Computed values

crystal & space group & case & functional & remark & result \\
\hline
m-zirconium(IV) oxide & - & interstitial Zr, spin state with total moment 0 μB for defect charge +4 and 1 μB for defect charge +3 & DD-r2SCAN & an unsure charge correction; the host also self-traps holes; such barriers missed their lab check, and real ones can be far lower & height of the crossing point above the initial-state minimum in the configuration coordinate diagram, hole capture at q = +3 1.98 eV; Marcus barrier height for hole trapping at the defect with charge +3 1.67 eV \\
zinc-blende CdTe & F-43m & Cu on Cd's site, net spin 1 μB at charge 0 and 0 μB at charge -1 & DD-r2SCAN & such barriers missed their lab check, and real ones can be far lower & height of the crossing point above the initial-state minimum in the configuration coordinate diagram, electron capture at q = 0 2.14 eV; Marcus barrier height for hole trapping at the defect with charge -1 0.16 eV \\
monoclinic hafnium(IV) oxide & P21/c & Ba-on-Hf substitution complexed with a Ta-on-Hf substitution, spin state with total moment 1 μB for defect charge -2 and 2 μB for defect charge -3 & HSE06 & the spin is unsure; the pair isn't bound at some charges; such barriers missed their lab check, and real ones can be far lower & height of the crossing point above the initial-state minimum in the configuration coordinate diagram, electron capture at q = -2 0.16 eV \\
β-carborundum & - & N interstitial, spin state with total moment 1 μB for defect charge +2 and 0 μB for defect charge +1 & r2SCAN & the spin is unsure; a lower electronic state was found; such barriers missed their lab check, and real ones can be far lower & height of the crossing point above the initial-state minimum in the configuration coordinate diagram, electron capture at q = +2 0.85 eV; Marcus activation energy for electron capture by the defect in charge state +2 0.79 eV; height of the crossing point above the initial-state minimum in the configuration coordinate diagram, hole capture at q = +1 0.05 eV; Marcus barrier height for hole trapping at the defect with charge +1 0.05 eV \\
hafnium zirconate & Pc & Ga-on-Hf substitution complexed with an O-site vacancy, 2Hf+1Zr-coordinated O site (mean 2.11 Å), net spin polarization 1 μB in the -2 charge state and 0 μB in the -3 charge state & r2SCAN & it has rearranged away from the named sites; such barriers missed their lab check, and real ones can be far lower & height of the crossing point above the initial-state minimum in the configuration coordinate diagram, electron capture at q = -2 0.14 eV; Marcus activation energy for electron capture by the defect in charge state -2 0.14 eV \\
c-diindium trioxide & - & N interstitial, spin state with total moment 0 μB for defect charge +3 and 1 μB for defect charge +2 & DD-r2SCAN & the host also self-traps holes; such barriers missed their lab check, and real ones can be far lower & height of the crossing point above the initial-state minimum in the configuration coordinate diagram, hole capture at q = +2 0.01 eV; Marcus barrier height for hole trapping at the defect with charge +2 0.01 eV \\
α-quartz SiO2 & P3221 & As on Si's site next to C on O's site, net spin 1 μB at charge 0 and 0 μB at charge -1 & r2SCAN & it has rearranged away from the named sites; from an extrapolated curve; such barriers missed their lab check, and real ones can be far lower & height of the crossing point above the initial-state minimum in the configuration coordinate diagram, hole capture at q = -1 2.49 eV \\
tetragonal strontium titanium trioxide & - & Co-on-Ti substitution, total magnetic moment 3 μB for q = 0 and 4 μB for q = -1, metastable configuration at q = 0 & HSE06 & depends on the cell's size; may include a distortion of the host itself; such barriers missed their lab check, and real ones can be far lower & height of the crossing point above the initial-state minimum in the configuration coordinate diagram, electron capture at q = 0 0.49 eV \\
diamond-cubic germanium & - & substitutional C dopant complexed with a substitutional P dopant, spin state with total moment 1 μB for defect charge 0 and 0 μB for defect charge -1 & r2SCAN & the pair isn't bound at some charges; from an extrapolated curve; such barriers missed their lab check, and real ones can be far lower & height of the crossing point above the initial-state minimum in the configuration coordinate diagram, hole capture at q = -1 0.20 eV \\
α-aluminum(III) oxide & R-3c & As-on-O substitution, spin state with total moment 1 μB for defect charge +2 and 0 μB for defect charge +1 & r2SCAN & one charge is never the lowest (negative U); such barriers missed their lab check, and real ones can be far lower & height of the crossing point above the initial-state minimum in the configuration coordinate diagram, electron capture at q = +2 2.09 eV; Marcus activation energy for electron capture by the defect in charge state +2 2.28 eV; height of the crossing point above the initial-state minimum in the configuration coordinate diagram, hole capture at q = +1 0.25 eV; Marcus barrier height for hole trapping at the defect with charge +1 0.16 eV \\
wurtzite AlN & P63mc & As on N's site, net spin 1 μB at charge +1 and 0 μB at charge 0 & r2SCAN & from an extrapolated curve; such barriers missed their lab check, and real ones can be far lower & height of the crossing point above the initial-state minimum in the configuration coordinate diagram, hole capture at q = 0 0.01 eV \\
beta-trisilicon tetranitride & - & B-on-Si substitution complexed with a Si-on-N antisite defect, on N bonded to 3 Si at 1.74 Å on average, magnetization 1 μB per cell at charge -1 and 0 μB per cell at charge -2, not the lowest-energy form at charge -1 & HSE06 & one charge is never the lowest (negative U); the same atoms are lower as another defect; such barriers missed their lab check, and real ones can be far lower & height of the crossing point above the initial-state minimum in the configuration coordinate diagram, electron capture at q = -1 0.58 eV; Marcus activation energy for electron capture by the defect in charge state -1 0.43 eV; Marcus barrier height for hole trapping at the defect with charge -2 1.71 eV \\
diamond cubic Si & Fd-3m & B on Si's site next to Pt on Si's site, net spin 1 μB at charge 0 and 0 μB at charge -1 & HISS & from an extrapolated curve; such barriers missed their lab check, and real ones can be far lower & height of the crossing point above the initial-state minimum in the configuration coordinate diagram, electron capture at q = 0 0.37 eV; height of the crossing point above the initial-state minimum in the configuration coordinate diagram, hole capture at q = -1 2.33 eV \\
hexagonal lanthanum sesquioxide & P-3m1 & Sn-on-La substitution, total magnetic moment 0 μB for q = +1 and 1 μB for q = 0, metastable configuration at q = +1 & r2SCAN & one charge is never the lowest (negative U); the host also self-traps holes; such barriers missed their lab check, and real ones can be far lower & height of the crossing point above the initial-state minimum in the configuration coordinate diagram, hole capture at q = 0 0.27 eV; Marcus barrier height for hole trapping at the defect with charge 0 0.15 eV \\
zinc-blende aluminium arsenide & F-43m & Al-on-As antisite defect, spin state with total moment 1 μB for defect charge -1 and 0 μB for defect charge -2 & r2SCAN & from an extrapolated curve; such barriers missed their lab check, and real ones can be far lower & height of the crossing point above the initial-state minimum in the configuration coordinate diagram, hole capture at q = -2 1.43 eV \\
rutile GeO2 & P42/mnm & Ag on Ge's site, net spin 0 μB at charge +1 and 1 μB at charge 0, in a metastable form at charge +1 & HSE06 & from an extrapolated curve; such barriers missed their lab check, and real ones can be far lower & height of the crossing point above the initial-state minimum in the configuration coordinate diagram, electron capture at q = +1 1.08 eV \\
indium gallium zinc oxide & P2/m & N-on-O substitution complexed with a Zn-on-Ga antisite defect, with an ordered cation distribution, O site with local environment 2 Ga + 2 Zn, mean neighbour distance 1.99 Å, net spin moment 2 μB when the charge is +2 and 1 μB when it is +1, in a metastable geometry when it is +1 & HISS & one charge is never the lowest (negative U); such barriers missed their lab check, and real ones can be far lower & height of the crossing point above the initial-state minimum in the configuration coordinate diagram, electron capture at q = +2 0.00 eV; Marcus activation energy for electron capture by the defect in charge state +2 0.00 eV; height of the crossing point above the initial-state minimum in the configuration coordinate diagram, hole capture at q = +1 0.19 eV; Marcus barrier height for hole trapping at the defect with charge +1 0.12 eV \\
magnesium monoxide & Fm-3m & Au-on-Mg substitution, spin state with total moment 1 μB for defect charge +2 and 2 μB for defect charge +1 & HISS & the spin is unsure; a lower electronic state was found; from an extrapolated curve; such barriers missed their lab check, and real ones can be far lower & height of the crossing point above the initial-state minimum in the configuration coordinate diagram, hole capture at q = +1 0.01 eV \\
wurtzite BeO & P63mc & B on Be's site, net spin 0 μB at charge -3 and 1 μB at charge -4, in a metastable form at charge -3 & r2SCAN & the same atoms are lower as another defect; an unsure charge correction; such barriers missed their lab check, and real ones can be far lower & height of the crossing point above the initial-state minimum in the configuration coordinate diagram, electron capture at q = -3 0.10 eV; Marcus activation energy for electron capture by the defect in charge state -3 0.07 eV \\
monoclinic gallium sesquioxide & - & Al-on-Ga substitution complexed with an O-site vacancy, Ga site with 6 O neighbours at a mean 2.00 Å and O site with 3 Ga neighbours at a mean 1.87 Å, magnetic moment 1 μ_B at q = +1 and 0 μ_B at q = 0, metastable configuration at q = +1 & r2SCAN & one charge is never the lowest (negative U); the pair isn't bound at some charges; the host also self-traps holes; from an extrapolated curve; such barriers missed their lab check, and real ones can be far lower & height of the crossing point above the initial-state minimum in the configuration coordinate diagram, hole capture at q = 0 0.00 eV \\
rhombohedral lanthanum aluminium oxide & - & Sc-on-Al substitution, spin state with total moment 1 μB for defect charge +1 and 0 μB for defect charge 0 & HSE06 & from an extrapolated curve; such barriers missed their lab check, and real ones can be far lower & height of the crossing point above the initial-state minimum in the configuration coordinate diagram, hole capture at q = 0 0.16 eV; Marcus barrier height for hole trapping at the defect with charge 0 0.19 eV \\
wurtzite zinc monoxide & P63mc & Re-on-Zn substitution, spin state with total moment 1 μB for defect charge +4 and 2 μB for defect charge +3 & HISS & an unsure charge correction; from an extrapolated curve; such barriers missed their lab check, and real ones can be far lower & height of the crossing point above the initial-state minimum in the configuration coordinate diagram, electron capture at q = +4 0.91 eV \\
fluorite calcium difluoride & - & La-on-Ca substitution, total magnetic moment 1 μB for q = 0 and 0 μB for q = -1, metastable configuration at q = -1 & HISS & a lower electronic state was found; such barriers missed their lab check, and real ones can be far lower & height of the crossing point above the initial-state minimum in the configuration coordinate diagram, electron capture at q = 0 0.28 eV; Marcus activation energy for electron capture by the defect in charge state 0 0.27 eV \\
cubic yttrium sesquioxide & Ia-3 & Ti-on-Y substitution, Y site surrounded by 6 O atoms averaging 2.28 Å away, m_tot(q = +1) = 0 μB, m_tot(q = 0) = 1 μB & DD-r2SCAN & the host also self-traps holes; such barriers missed their lab check, and real ones can be far lower & height of the crossing point above the initial-state minimum in the configuration coordinate diagram, hole capture at q = 0 1.65 eV; Marcus barrier height for hole trapping at the defect with charge 0 1.52 eV \\
wurtzite gallium mononitride & P63mc & As-on-N substitution complexed with a N-site vacancy, spin state with total moment 1 μB for defect charge 0 and 0 μB for defect charge -1 & HISS & such barriers missed their lab check, and real ones can be far lower & height of the crossing point above the initial-state minimum in the configuration coordinate diagram, electron capture at q = 0 0.00 eV; Marcus activation energy for electron capture by the defect in charge state 0 0.00 eV; Marcus barrier height for hole trapping at the defect with charge -1 1.89 eV \\
anatase (titanium(IV) oxide) & - & Fe-on-Ti substitution, spin state with total moment 4 μB for defect charge 0 and 5 μB for defect charge -1 & r2SCAN & the carrier changes its orbital on the way; such barriers missed their lab check, and real ones can be far lower & height of the crossing point above the initial-state minimum in the configuration coordinate diagram, electron capture at q = 0 0.05 eV; Marcus activation energy for electron capture by the defect in charge state 0 0.06 eV \\
ZrSiO4 & I41/amd & vacancy of O, net spin 1 μB at charge +1 and 0 μB at charge 0 & r2SCAN & one charge is never the lowest (negative U); such barriers missed their lab check, and real ones can be far lower & height of the crossing point above the initial-state minimum in the configuration coordinate diagram, electron capture at q = +1 0.69 eV; Marcus activation energy for electron capture by the defect in charge state +1 0.56 eV; height of the crossing point above the initial-state minimum in the configuration coordinate diagram, hole capture at q = 0 0.19 eV; Marcus barrier height for hole trapping at the defect with charge 0 0.17 eV \\
cubic boron monoarsenide & - & H interstitial, total magnetic moment 1 μB for q = 0 and 0 μB for q = -1, metastable configuration at q = -1 & HISS & such barriers missed their lab check, and real ones can be far lower & height of the crossing point above the initial-state minimum in the configuration coordinate diagram, electron capture at q = 0 0.08 eV; Marcus activation energy for electron capture by the defect in charge state 0 0.04 eV \\